Calculated properties

compound  symmetry  system  functional  remark  result
CuAl2  I4/mcm  suspended 1.48 nm diameter [100]-oriented nanowire, 72 atoms per unit cell, composition Al48Cu24  r2SCAN  partly reconstructed from the ideal cut  Fermi-level DOS per atom 0.279 states/(eV atom)
TiN  Fm-3m  suspended 0.75 nm diameter [110]-oriented nanowire, 14 atoms per unit cell, composition Ti7N7  r2SCAN  magnetic here, unlike the bulk, perhaps spuriously  Fermi-level DOS per atom 0.179 states/(eV atom)
Cu  Fm-3m  suspended 0.63 nm diameter [110]-oriented nanowire, 7 atoms/cell  PBEsol on rescaled r2SCAN geometries  -  Fermi-level DOS per atom 0.413 states/(eV atom)
Rh  Fm-3m  freestanding (111) thin film (t = 1.76 nm), 8-atomic-layer slab, ordered F adsorption on the top side at a coverage of 8 × 10¹⁴ atoms/cm²  PBEsol on rescaled r2SCAN geometries  -  DOS(E_F) normalised by the number of atoms in the conductor 1.37 states/(eV atom)
ScAl  Pm-3m  aluminum atoms randomly occupying scandium lattice sites, Sc-site fraction 12%, overall site fraction 6.1/100  r2SCAN on PBEsol geometries  many defects may have changed form on relaxing; a cell changed shape, which a film might not allow  Fermi-level DOS per atom 0.49 states/(eV atom)
MoSi2  I4/mmm  freestanding (110) thin film (t = 0.68 nm), 3-atomic-layer slab, ordered F adsorption on the top side at a coverage of 5.6 × 10¹⁴ atoms/cm²  RPBE on rescaled r2SCAN geometries  -  DOS(E_F) normalised by the number of atoms in the conductor 0.614 states/(eV atom)
TiSi2  Fddd  Si lattice sites left vacant at random, Si-site fraction 9%, overall site fraction 6.2/100  r2SCAN on PBEsol geometries  -  Fermi-level DOS per atom 0.47 states/(eV atom)
HfN  Fm-3m  Hf lattice sites left vacant at random, Hf-site fraction 24%, overall site fraction 12.0/100  PBEsol  -  Fermi-level DOS per atom 0.076 states/(eV atom)